First-principles data

We ran r²SCAN+rVV10 on a free-standing (101) film of 8 cation layers cut from polar orthorhombic (Pca21) HfO2 (polar axis c, at +3% biaxial strain, with 1 × (OH⁻ added on the positive face and H⁺ added on the negative face) per 39 Å² cell) (remark: not checked against measurements) and found that its mean cation–O bond length for 2-coordinate O on the negatively polarized surface is 1.98 Å, its mean QTAIM charge of O coordinated by 2 cations at the negative-polarization surface is -1.25 e, its mean cation–O bond length for 3-coordinate O on the negatively polarized surface is 2.17 Å, its mean QTAIM charge of O coordinated by 3 cations at the negative-polarization surface is -1.32 e, its mean length of the bonds from OH to its 2 coordinating metal ions at the negative polar termination is 2.25 Å and its Bader charge averaged over OH species bonded to 2 cations at the surface with negative bound charge is -0.71 e.
When a Ga atom (bonded to 4 O at 1.80 to 1.92 Å) (the higher in coupling of 2 such) in amorphous oxide of In and Ga in the atomic ratio 3:1 (defect-free, quenched sample 3) is calculated with r²SCAN with semicore states (remark: such values missed their lab check; a learned potential made the glass), the ⁷¹Ga NMR quadrupolar coupling parameter C_Q is 22.7 MHz.
We ran detailed balance with unit sticking on optB88-vdW//rev-vdW-DF2 on EtCpH adsorbed on Si-terminated NiSi2(111) (EtCpH: 1-ethylcyclopentadiene) (remark: the same calculation in rev-vdW-DF2 missed its lab check on binding energies) and found that its log10(k_d/s⁻¹) for desorption at 200 °C is 3.5, its log10(k_d/s⁻¹) for desorption at 300 °C is 6.1 and its log10(k_d/s⁻¹) for desorption at 400 °C is 7.9.
When the reaction RuCp2(g) + 25/2 O2(g) → Ru(s) + 10 CO2(g) + 5 H2O(g) is calculated with ωB97M-V with measured sublimation enthalpies (remark: this method missed its lab check), the Δ_rH(298 K) is -54.68 eV.
We ran ωB97M-V without VV10//ωB97X-D3(BJ) on gaseous PhNO2 (name: nitrobenzene) and found that its permanent dipole moment is 4.52 D and its isotropic static electronic polarizability is 12.9 Å^3.
When Cr on Si's site in diamond cubic Si (space group Fd-3m) (neutral, 2 unpaired electrons) is calculated with PBEsol (partly with r²SCAN force constants) + T-matrix (remark: not checked against measurements; leaves out scattering by the defect's spin or reorientation; from a small supercell, whose images affect the defect strongly), the resonance frequency for phonon scattering is 2.5 THz.
When a Hf atom (in C12H15HfS; bonded to 10 C and S, and to O of the surface) of the adsorbed product of the step O-Hf(MeCp)2(OMe)* + H2S → O-Hf(MeCp)2(SH)* + MeOH (earlier: Hf(MeCp)2Me(OMe) binds at O-H and loses Me as CH4) on (101) face of alpha-cristobalite SiO2 carrying 4.9 hydroxyls per square nanometre as single silanols (coverage 0.61 per nm²) is calculated with HSE06 ΔSCF on r²SCAN+rVV10 geometries (remark: not checked against measurements; the product may have lower forms; less sure for a transition metal in a compound), the core-level Hf 4f7/2 binding-energy shift (relative to Hf bonded to O and 11 C in gaseous Hf(MeCp)2Me(OMe)) is 0.91 eV.
When interstitial La in amorphous Ru50Ta50 (relaxed from the largest voids, mean over sites) is calculated with RPBE on r²SCAN geometries (remark: not checked against measurements; a learned potential made the glass; other atoms move most in some hops), the solution energy at the easiest hop's saddle against bulk La is 3.45 eV.
When the gas-phase protolysis Ru(CH3)Cp(CO)2 + CH3OH → Ru(CH3O)Cp(CO)2 + CH4 is calculated with transition-state theory with Eckart tunneling on PW6B95-D3(BJ)//ωB97X-D3(BJ) (remark: the same calculation in ωB97M-V missed its lab check on rates), the log₁₀[k_∞(100 °C)/(cm³ molec⁻¹ s⁻¹)] is -42.9, the log₁₀[k_∞(200 °C)/(cm³ molec⁻¹ s⁻¹)] is -36.9, the log₁₀[k_∞(300 °C)/(cm³ molec⁻¹ s⁻¹)] is -32.9 and the log₁₀[k_∞(400 °C)/(cm³ molec⁻¹ s⁻¹)] is -30.1.
We ran r²SCAN+rVV10//rev-vdW-DF2 on the formation of Al(N(CH3)2)2Cl* and NiCl* from Al(N(CH3)2)2* and NiCl2* on the Al/Ni termination of NiAl(110) (remark: this method puts whole depositions too far uphill) and found that its reaction energy at infinite separation of the adsorbed species is -0.54 eV.
When gaseous WMe5⁺ (singlet, cation of: pentamethyltungsten) is calculated with r²SCAN-D4//ωB97X-D3(BJ), the relative electronic energy of the triplet (singlet = 0) is 0.72 eV.
When the reaction Ta(NMe2)5 → C10H29N5Ta* + H* (by C-H scission; Ta(NMe2)5 = pentakis(dimethylamido)tantalum) at a full inhibitor layer of acetic acid (bound by AcOH → C2H3O2* + ½ H2; 6.7 per nm²), less one molecule per cell, on clean Cu(111) (1.48 nm² cell, gas at 10 Pa) is calculated with transition-state theory on optB88-vdW//r²SCAN+rVV10 (remark: not checked against measurements; assumes that the H is carried off; the inhibitors move aside, over an unknown barrier; with estimated vibrations), the log10(net TOF / s⁻¹) at 150 °C, without competing reactions is -11.2, the log10(net TOF / s⁻¹) at 250 °C, without competing reactions is -9.4 and the log10(net TOF / s⁻¹) at 350 °C, without competing reactions is -8.2.
We ran DFT-PBEsol on Ga-doped polar orthorhombic Hf0.5Zr0.5O2 (Pca2₁) with Ga on 6.25% of cation sites and charge-compensating vacancies on 1.56% of O sites ((111) film at -1% biaxial strain, one quasi-random Hf15Zr15Ga2O63 cell, uniform polarization reversal with the polar and spacer layers swapping roles) (remark: not checked against measurements) and found that its activation barrier for ferroelectric switching is 33.2 meV per formula unit, its energy of the polarization-reversed state with respect to the starting state, for a fixed dopant arrangement is 17.0 meV per formula unit and its half the switched polarization along c is 44.9 μC cm⁻².
We ran PBEsol on rescaled r²SCAN geometries on a freestanding 3.07 nm thick membrane with (111) surface orientation, made of CoSi2 (space group Fm-3m, no. 225) (30 atomic layers, both faces Si-terminated and cut 0.77 Å above the next Co layer, with 8.2 H atoms/nm² adsorbed in an ordered layer on the top face, 300 K, current along [10-1]) (remark: not checked against measurements) and found that its ballistic conductance per unit width G/W is 27.8 G₀/nm, its area-normalized ballistic conductance is 0.701 ×10¹⁵ S/m², its ballistic G/A as a fraction of the bulk value is 0.873, its fraction of bulk conductivity at the same constant scattering time is 0.715 and its ballistic conductance relative to the clean film along the same crystal direction is 0.927.
When rutile TiO2 with 2 Sc_Ti and 1 V_O per 16-f.u. cell (lowest arrangement found, stress-free, space group P1, the ideal rutile cell's axes a ≤ b) is calculated with DFT-PBEsol (remark: the same calculation in r2SCAN+rVV10 missed its lab check; the rutile cell can't hold a distortion that may lower it; the cell is polar, so this may be a frozen ferroelectric's response; undoped rutile TiO2 comes out much too soft), the frequency of the a-polarised soft phonon is 117 cm⁻¹, the frequency of the soft mode polarized along b is 117 cm⁻¹, the soft-mode wavenumber along c is 41 cm⁻¹, the soft-mode fraction of the ionic dielectric constant along a is 0.11, the proportion of the ionic dielectric response along b arising from the soft phonon is 0.11 and the c-axis soft-mode contribution normalized to the c-axis ionic dielectric constant is 0.74.
When gaseous Ru(PhEt)(chd) (10 Pa in 100 Pa of N2, PhEt: ethylbenzene, chd: 1,3-cyclohexadiene) is calculated with unimolecular rate theory on ωB97M-V//PBE0-D3(BJ) (remark: this method missed its lab check on main-group rates; faster routes may be missing; unsure, as CCSD(T) disagrees), the lg(k_upper / s⁻¹) at 100 °C, one-step unimolecular decomposition, sum over channels is -22.6, the lg(k_upper / s⁻¹) at 200 °C, one-step unimolecular decomposition, sum over channels is -13.6, the lg(k_upper / s⁻¹) at 300 °C, one-step unimolecular decomposition, sum over channels is -7.7, the lg(k_upper / s⁻¹) at 400 °C, one-step unimolecular decomposition, sum over channels is -3.6 and the temperature at which the upper bound on the total single-step unimolecular decomposition rate constant reaches 0.01 s⁻¹ is 450 °C.
When the reaction O-[C4H12NSi]* + MoOCl4 → O-MoCl4(O[C4H12NSi])* at a full inhibitor layer of bis(dimethylamino)dimethylsilane (bound by SiMe2(NMe2)2 + H* → SiC4H12N* + C2H7N; 1.8 per nm²) on amorphous Al2O3 surface with an OH density of 7.2 nm⁻² (1.11 nm² cell) is calculated with HSE06-D3(BJ)//r²SCAN+rVV10 (remark: not checked against measurements; from a constrained structure, not a true saddle; its electronic state is in doubt; one patch of a glass that a learned potential made; the slab has a lower form), the ΔE‡ (from the adsorbed state) is 1.65 eV.
When an O atom (bonded to 2 In and 2 Zn; 3.18 Å from the defect) at an O vacancy holding one H (charge +1; as H on metal; the missing O was bonded to 2 Ga and 1 Zn; nearest metals Ga at 1.9 Å, Zn at 2.4 Å, Ga at 2.9 Å, Ga at 3.0 Å and In at 3.5 Å) in glassy InGaZnO4 is calculated with LAK on r²SCAN geometries (remark: such values missed their lab check; a learned potential made the glass), the C_Q (e²qQ/h) of ¹⁷O is 1.85 MHz.
We ran RPBE ΔSCF on r²SCAN+rVV10 geometries on a C atom (bonded to H, O and 2 C) of intact adsorbed iPrOH on clean c-TaN(100) with a distorted structure (coverage 0.65 per nm²) (remark: its lab check passed, but had no case like this; the thin slab distorts; the surface is metastable, as it has a lower form; the slab is probably too thin, so it may be 0.4 eV off; the hole is probably overscreened in this small cell) and found that its BE(C 1s) relative to the Fermi edge with single-line experimental calibration is 287.69 eV.
When the gas-phase dissociative ionization e⁻ + SnMe3(CH2SiMe3) → SnMe3 + CH2SiMe3⁺ (rearranged) + 2 e⁻ is calculated with r²SCAN-D4//ωB97X-D3(BJ) (remark: not checked against measurements), the thermochemical threshold at 0 K is 9.29 eV.
We ran HSE06 on r²SCAN+rVV10 geometries on wz-Al0.67Sc0.33N with a cation-site La concentration of 8.33% ((0001) film at -3% biaxial strain, one quasi-random Al28Sc16La4N48 cell, lowest unconstrained path found for polarization reversal in 48 formula units) and found that its calculated bandgap (at the transition state) is 3.59 eV.
When hexagonal Laves phase YOs2 (r2SCAN structure) is calculated with r²SCAN + spin-orbit coupling + Boltzmann transport with a constant mean free path (remark: not checked against measurements), the Δρ_⊥/ρ_0 (orbital, averaged over three axes, Bλ = 100 T·nm) is 1.2 %, the Δρ_⊥/ρ_0 (orbital, averaged over three axes, Bλ = 1000 T·nm) is 45 %, the longitudinal orbital MR ratio [ρ(B) − ρ(0)]/ρ(0) at Bℓ = 100 T nm, three-axis mean is 0.44 % and the longitudinal orbital MR ratio [ρ(B) − ρ(0)]/ρ(0) at Bℓ = 1000 T nm, three-axis mean is 13 %.
When an In atom (with a share of the trapped electrons; neighbours O at 2.14, 2.15, 2.31 and 2.33 Å; nearest metal In at 3.04 Å; 2.55 Å from the defect) at interstitial H (charge -1; as a hydroxyl; nearest metals In at 2.5 Å, In at 2.6 Å, In at 2.7 Å, Zn at 2.8 Å and In at 2.8 Å) in amorphous In-Ga-Zn-O (In:Ga:Zn = 3:1:1) is calculated with r²SCAN ΔSCF (remark: not checked against measurements; a learned potential made the glass; metals trap two of the electrons, and in HSE06 such forms are almost never as stable as charge +1; includes a lasting rearrangement of the glass; without the cell's charged background, about 0.2 eV higher per unit of positive charge), the core-electron binding energy shift ΔCEBE of In 3d from the In mean in the defect-free film is -0.42 eV.
When a slab model of the orthorhombic Pbcn ZrO2 (010) surface (free-standing, 6 cation layers) (indexed on a 5.0 × 5.6 × 5.2 Å cell, bare) is calculated with r²SCAN+rVV10 (remark: not checked against measurements; the Pbcn crystal isn't quite a minimum; the film left that phase as it relaxed, and what it became depends on the search), the mean bond distance from surface O to its 2 nearest-neighbor cations is 2.03 Å, the mean QTAIM charge of surface O with 2 nearest-neighbour cations is -1.27 e, the mean bond distance from surface O to its 4 nearest-neighbor cations is 2.26 Å and the mean QTAIM charge of surface O with 4 nearest-neighbour cations is -1.34 e.